Computed values

LaSiAs3 [Pna21], (010) surface, ending in As over Si2As / DFT-r2SCAN / vertical relaxation of surface arsenic (negative towards the centre of the slab) 0.18 Å
Mn$_{5}$Ge$_{2}$ (010) [Ibam, No. 72], terminated by half a layer of Mn, with Mn and Ge beneath / DFT-r2SCAN / vertical relaxation of surface manganese (negative towards the centre of the slab) 0.10 Å
Sr4Ru3O10 [Cmce], (110) surface, ending in O (out of RuO) over SrO2, Ru (out of RuO) and SrO2 / DFT-r2SCAN / vertical relaxation of surface oxygen (negative towards the centre of the slab) -0.08 Å
anti-K2NiF4-type K$_{4}$OBr$_{2}$ (101), terminated by half a layer of K, with Br beneath / r²SCAN+rVV10 / vertical relaxation of surface potassium (negative towards the centre of the slab) -0.01 Å
Li$_{3}$Ba$_{2}$NbN$_{4}$ (001) [C2/c, No. 15], Li-terminated, with BaN beneath / DFT-r2SCAN / vertical relaxation of surface lithium (negative towards the centre of the slab) -0.24 Å
Sr$_{4}$FeSbO$_{8}$ (110) [Cmmm, No. 65], terminated by half a layer of Fe, with Sr beneath / r²SCAN+U / vertical relaxation of surface iron (negative towards the centre of the slab) -0.39 Å
Ba2NiTeO6 [R-3m], (10-14) surface, ending in half a plane of Ba over O / r²SCAN+U / vertical relaxation of surface barium (negative towards the centre of the slab) -0.20 Å
ordered Hg$_{0.25}$Cd$_{0.75}$Te (001) [I$\bar{4}$2m, No. 121], terminated by half a layer of Cd, with 2 Te beneath / r²SCAN+rVV10 / vertical relaxation of surface cadmium (negative towards the centre of the slab) -1.50 Å
KCaBr$_{3}$ (010) [Pnma, No. 62], terminated by half a layer of KBr, with Br beneath / r²SCAN+rVV10 / vertical relaxation of surface potassium (negative towards the centre of the slab) -0.25 Å / vertical relaxation of surface bromine (negative towards the centre of the slab) 0.10 Å
La$_{5}$Ge$_{3}$ (10$\bar{1}$1) [P6$_{3}$/mcm, No. 193], La-terminated, with Ge beneath / DFT-r2SCAN / vertical relaxation of surface lanthanum (negative towards the centre of the slab) -0.30 Å
Pt$_{2}$AuAl (101) [P4/mmm, No. 123], terminated by half a layer of Au, with Pt beneath / DFT-r2SCAN / vertical relaxation of surface gold (negative towards the centre of the slab) -0.08 Å
C$_{12}$H$_{12}$BIN$_{8}$Pb (1$\bar{1}$1) [P$\bar{1}$, No. 2], terminated by H (out of BC$_{3}$NH$_{3}$), with C (out of C$_{2}$N$_{2}$H), H (out of NH), CH, H (out of PbCH$_{2}$), half a layer of N, PbCH (out of PbCH$_{2}$), C, C, N (out of NH), CN$_{2}$H (out of C$_{2}$N$_{2}$H), NH, C$_{2}$H, BC$_{3}$NH$_{2}$ (out of BC$_{3}$NH$_{3}$) and CN$_{2}$H$_{2}$I beneath / r²SCAN+rVV10 / vertical relaxation of surface hydrogen (negative towards the centre of the slab) -0.03 Å